With r2SCAN+rVV10, we obtain for P63/mmc AuSn(10-10) on P-3m1 SrZn2P2(0001) a shortest distance across of 2.59 Å and an interface dipole of -0.158 eV.
Calculations on the BaPd(010)/monoclinic ZrO2(110) interface with r2SCAN+rVV10 yield a shortest distance across of 2.59 Å and an interface dipole of -0.444 eV.
With r2SCAN+rVV10, we obtain for I4/m Nb5Te4(110) on P-1 CaGe2O5(10-1) a shortest distance across of 2.19 Å and an interface dipole of 1.92 eV.
Calculations on the Nb4O5(201)/MgAl2C2(0001) interface with r2SCAN+rVV10 yield a shortest distance across of 1.77 Å and an interface dipole of 0.366 eV.
With r2SCAN+rVV10, we obtain for the Ag(100)/Nd2O2Se(0001) interface a shortest distance across of 2.37 Å and an interface dipole of 0.881 eV.
Calculations on Fm-3m Pt(100) on Cmc21 Bi2GeO5(110) with r2SCAN+rVV10 yield a shortest distance across of 2.10 Å and an interface dipole of 1.54 eV.
Calculations on the Ru(0001)/AlTaO4(010) interface with r2SCAN+rVV10 yield a shortest distance across of 2.15 Å and an interface dipole of 1.25 eV.
Calculations on Fm-3m Ir(100) on P-4m2 CdZnTe2(001) [zincblende (100)] with r2SCAN+rVV10 yield a shortest distance across of 2.49 Å and an interface dipole of 1.11 eV.
With r2SCAN+rVV10, we obtain for Pbcn W2C(101) on R-3m GaGeTe(0001) a shortest distance across of 2.72 Å and an interface dipole of -0.181 eV.
Calculations on the bcc W(110)/InAs(110) interface with r2SCAN+rVV10 yield a shortest distance across of 2.51 Å and an interface dipole of 1.02 eV.
With r2SCAN+rVV10, we obtain for the Ta5Si3(110)/RbPrSe2(10-11) interface a shortest distance across of 2.65 Å and an interface dipole of 1.72 eV.
With r2SCAN+rVV10, we obtain for the δ-NbN(100)/SrO(100) interface a shortest distance across of 2.38 Å and an interface dipole of 1.69 eV.
Calculations on the PtSi(100)/BaZrO3(100) interface with r2SCAN+rVV10 yield a shortest distance across of 1.68 Å and an interface dipole of 2.14 eV.
With r2SCAN+rVV10, we obtain for the Cu(110)/rhombohedral Al2O3(01-12) interface a shortest distance across of 1.97 Å and an interface dipole of 0.789 eV.
Calculations on the YMg(100)/ZnSnAs2(100) interface with r2SCAN+rVV10 yield a shortest distance across of 2.58 Å and an interface dipole of -1.22 eV.
With r2SCAN+rVV10, we obtain for the hexagonal C(0001)/SiO2(101) [P41212] interface a shortest distance across of 2.79 Å and an interface dipole of -1.70 eV.